| crystal | symmetry | case | method | remark | result | lab value |
|---|---|---|---|---|---|---|
| tetragonal Ti-W-Au compound Ti$_4$W$_8$Au$_3$ | No. 107 | - | r2SCAN | - | K$_0$ 227 GPa | - |
| monoclinic Hg$_2$Cd$_2$TeSe$_3$ | No. 5 | temperature: 300 | r2SCAN+rVV10 | - | lattice thermal conductivity along the most conductive direction at room temperature (BTE, r2SCAN) 0.43 W m⁻¹ K⁻¹; average lattice thermal conductivity κ$_L$ at room temperature without isotope scattering (Boltzmann transport equation, r2SCAN) 0.42 W m⁻¹ K⁻¹; Γ$_{4ph}$/Γ$_{total}$ of heat-carrying phonons at room temperature (r2SCAN, BTE) 39.8 %; Λ at κ$_{cum}$/κ$_L$ = 0.5 (r2SCAN phonon BTE, 300 K) 4.4 nm; κ$_{ph}$,a (300 K, r2SCAN BTE) 0.42 W m⁻¹ K⁻¹; BTE-calculated b-direction phonon thermal conductivity κ$_{ph}$ at room temperature in r2SCAN 0.40 W m⁻¹ K⁻¹ | - |
| rhombohedral NiMnAl$_2$O$_6$ (nickel manganese aluminum oxide) | No. 146 | (10$\bar{1}$7) surface plane | r2SCAN+U | may be polar | γ$_{surf}$ 1.67 J/m^2 | - |
| monoclinic KLiCu$_2$Si$_4$O$_{10}$F$_2$ | No. 12 | - | r2SCAN+U | - | E$_f$ -2.64 eV atom⁻¹ | - |
| rhombohedral Na$_2$SiB$_3$ | No. 166 | - | r2SCAN | - | ρ 2.00 g/cc; formation energy with respect to competing phases 41 meV per atom; cohesion energy 4.32 eV atom⁻¹ | - |
| monoclinic AgBeGaTe$_3$ (silver beryllium gallium telluride) | No. 9 | - | r2SCAN+rVV10 | - | E$_f$ -0.33 eV atom⁻¹ | - |
| trigonal Al$_3$SbTe$_3$ | No. 164 | - | r2SCAN+rVV10 | - | total magnetic moment per atom 0.00 Bohr magnetons per atom | - |
| monoclinic In$_2$Se$_3$ (indium selenide) | No. 9 | - | r2SCAN+rVV10 | - | E$_f$ -0.67 eV atom⁻¹ | In2Se3 (phase not stated): formation enthalpy -345.6 kJ/mol, or -0.7164 eV/atom (298 K) |